r2SCAN+rVV10 with HSE06 band edges gives Li at the Cd position in rhombohedral ordered Hg0.25Cd0.75Cl2 (space group R-3m) (remark: further charges may be stable) a number of unpaired electrons in the 0 charge state of 1 and a number of unpaired electrons in the -1 charge state of 0.00. r2SCAN+rVV10 predicts that the (33-1) surface of CdZn2Te3 (space group Cc) (ending in CdZn2Te3 over CdZn2Te3) has a mean E_surf of 0.41 J/m2 and an average tensile surface stress (τ11 + τ22)/2 of 0.3 N/m. HSE06 gives a statistically disordered mixed crystal of HfxZr1−xS3 (x = 0.1) (space group P21/m) an energy gap to the conduction band edge at the Γ point of 2.03 eV and a gap from the valence-band maximum to the conduction-band edge at zone-boundary k = (0.5, 0, 0) of 2.43 eV. r2SCAN+U predicts that an orthorhombic B3 La1 Ni1 O7(001) slab (space group Cmme) (top layer a half-occupied layer of B, then 2 B and 5 O, from the bulk band edges) has an E_vac − E_CBM of 3.28 eV. r2SCAN predicts that a tetragonal Ba1 O5 Pt1 Y2(101) slab (space group P4/mbm) (top layer Y, then O, from the bulk band edges) has an E_vac − E_CBM of 1.17 eV. r2SCAN predicts that a monoclinic Cu2 Ge1 S3 Te1 Zn1(20-1) slab (space group Cm) (top layer Cu2TeS, then Ge, from the bulk band edges) has an ionisation energy of 5.35 eV. r2SCAN+rVV10 with HSE06 band edges gives a Se vacancy in monoclinic Ba2 P2 Se6 (space group P21/c) (4e site at (0.33, 0.52, 0.26), most favorable growth conditions for the defect) an E_f(q = +2, EF = E_VBM) of 0.13 eV, an E_f(q = +1, EF = E_VBM) of 0.19 eV and an E_f(q = 0, EF = E_VBM) of 0.58 eV. r2SCAN with HSE06 band edges gives interstitial H in Li6Ho(BO3)3 (space group P21/c) (in the growth that favours it most) an E_f(q = +1, EF = E_VBM) of -1.75 eV and an E_f(q = -1, EF = E_VBM) of 5.43 eV. r2SCAN+U gives the (110) surface of Ga2CrMoO6 (space group C2/c) (ending in O over Cr) a calculated electronic band gap of the surface of 2.03 eV. HSE06 predicts that the C–F complex (C_Al–F_O) in alpha-Al2O3 (space group R-3c) (remark: C_Al–F_O can rearrange into a lower defect) has an association energy for (C_Al-F_O)••• from C_Al•• + F_O• (energy cost of separating the pair) of 0.19 eV, an association energy for (C_Al-F_O)•• from C_Al• + F_O• (energy cost of separating the pair) of 0.56 eV, an association energy for (C_Al-F_O)• from C_Al× + F_O• (energy cost of separating the pair) of 0.93 eV and an association energy for (C_Al-F_O)× from C_Al′ + F_O• (energy cost of separating the pair) of 1.23 eV. r2SCAN predicts that orthorhombic Ca1 Ga2 O4 (space group Pna21) has a ΔHf of -2.46 eV per atom. r2SCAN with HSE06 band edges predicts that Tb on Li's site in Li2MgSi (space group P-43m) (site 4e at 0.23 0.23 0.23) (remark: further charges may be stable; 4f levels left out) has an E(+1/+2) - E_VBM of 0.41 eV and an E_CBM - E(+1/+2) of 0.09 eV. r2SCAN predicts that a rhombohedral Ba1 Ni4 O8(01-12) slab (space group R-3m) (top layer 2 O, then BaNi2, from the bulk band edges) has an ionisation energy of 4.31 eV. r2SCAN with HSE06 band edges gives Se at the S position in monoclinic K1 S5 Ta1 (space group P21/c) (Wyckoff 4e, x = 0.45, y = 0.08, z = 0.05) (remark: further charges may be stable) a number of unpaired electrons in the +1 charge state of 1 and a number of unpaired electrons in the 0 charge state of 0.00. r2SCAN gives a trigonal Al1 Co1 Fe1(10-10) slab (space group P3m1) (top layer a half-occupied layer of FeAl, then CoAl and, on the other side, top layer a half-occupied layer of FeAl, then FeCo) a mean E_surf of 2.50 J/m2 and an average tensile surface stress (τ11 + τ22)/2 of 2.1 N/m. r2SCAN gives a neutral Li vacancy in Li6PS5I (space group Cc) (site 4a at 0.2 0.32 0.01, Li-rich) a formation energy before relaxation of 3.95 eV and a change in net magnetic moment of 1 Bohr magnetons. r2SCAN with HSE06 band edges predicts that Cl at the O position in rhombohedral Al10 O16 Zn1 (space group R3m) (Wyckoff position 9b at (0.17, 0.83, 0.76), most favourable chemical potential limit for the defect) (remark: further charges may be stable) has an E_f(q = +1, EF = E_VBM) of -0.91 eV. HSE06 predicts that a tetragonal Mg2 O4 Ru1(110) slab (space group P4122) (top layer a half-occupied layer of Mg, then Mg2Ru2O6, from the bulk band edges) has an E_vac − E_CBM of 3.90 eV. r2SCAN with HSE06 band edges gives a Zn vacancy in rhombohedral Mg1 S1 Se1 Zn1 (space group R3m) (remark: further charges may be stable) an emission FWHM at 300 K for electron capture in charge state -1 of 0.37 eV. r2SCAN predicts that a monoclinic Pt1 S5 Y6(010) slab (space group C2/m) (top layer Y2S2, then Y2PtS) has a work function φ of 2.61 eV. r2SCAN predicts that a neutral La vacancy in orthorhombic Ge5 La2 Ru3 (space group Ibam) (La-rich conditions) has a formation energy before relaxation of 5.04 eV and a change in net magnetic moment of 0.0 Bohr magnetons. r2SCAN with HSE06 band edges predicts that Hf at the La position in monoclinic Ag1 La3 O6 (space group P2/m) (crystallographic site 2n, (x, y, z) = (0.39, 0.5, 0.23)) (remark: further charges may be stable) has a number of unpaired electrons in the +1 charge state of 0.00 and a number of unpaired electrons in the 0 charge state of 1. HSE06 gives CrVS4 (space group C2) a calculated energy band gap of an isolated layer of 0.96 eV. r2SCAN predicts that the (010) surface of Na3Ca2BiO6 (space group Fddd) (ending in O over Na3Ca2BiO4, from the bulk band edges) has an ionisation energy of 5.18 eV. PBE0 predicts that C on Si's site next to interstitial Cu in α-quartz SiO2 (space group P3221) (remark: C_Si–Cu_i(-2) can rearrange into a lower defect; the host may rearrange around C_Si–Cu_i(-2); some electrons of C_Si–Cu_i(-2) may be the host's own; C_Si–Cu_i(-3) can rearrange into a lower defect; the host may rearrange around C_Si–Cu_i(-3); some electrons of C_Si–Cu_i(-3) may be the host's own; C_Si–Cu_i(-3) may not be converged; C_Si–Cu_i can rearrange into a lower defect) has an E(-3/-2) - E_VBM of 8.10 eV. r2SCAN+rVV10 predicts that a neutral Cd vacancy in rhombohedral Al4 Cd1 S1 Sb4 (space group R3m) (Cd-rich conditions) has a formation energy E_f of 2.08 eV. DD-RSH-CAM predicts that a N vacancy in tetragonal Mg3 N4 Sr1 Ti1 (space group I41/a) (on the 16f position with (x, y, z) = (0.08, 0.08, 0.69)) has an E(+2/+3) - E_VBM of 1.03 eV, an E_CBM - E(+2/+3) of 3.04 eV, an E(+1/+2) - E_VBM of 1.75 eV, an E_CBM - E(+1/+2) of 2.32 eV, an E(0/+1) - E_VBM of 2.68 eV and an E_CBM - E(0/+1) of 1.39 eV. r2SCAN predicts that diffusion of the Ge_In-V_In complex in cubic In2 O3 (space group Ia-3) (bixbyite, charge state -2) has a 3D migration barrier of 2.25 eV and a highest solute-jump saddle-point energy Esp of 2.25 eV. r2SCAN+rVV10 gives a monoclinic Ba2 Se2 Si1 Te2(10-1) slab (space group P21/m) (top layer Ba, then Te) an E_surf of 0.32 J/m2. HSE06 predicts that Ta on Hf's site in HfO2 (space group Pca21) has an E(0/+1) - E_VBM of 4.66 eV, an E_CBM - E(0/+1) of 1.42 eV, an E(-1/0) - E_VBM of 5.16 eV and an E_CBM - E(-1/0) of 0.93 eV. r2SCAN with HSE06 band edges predicts that Li at an interstitial site in o-Zr3N4 (μi fixed by the host's decomposition phases) has an E_f(q = +1, EF = E_VBM) of 0.35 eV and an E_f(q = 0, EF = E_VBM) of 2.33 eV. r2SCAN with HSE06 band edges gives a N vacancy in orthorhombic Hf3 N2 O3 (space group Cmcm) (remark: further charges may be stable) an E(-1/0) - E_VBM of 3.96 eV, an E_CBM - E(-1/0) of 0.62 eV, an E(-2/-1) - E_VBM of 4.26 eV, an E_CBM - E(-2/-1) of 0.31 eV, an E(-3/-2) - E_VBM of 4.50 eV and an E_CBM - E(-3/-2) of 0.08 eV.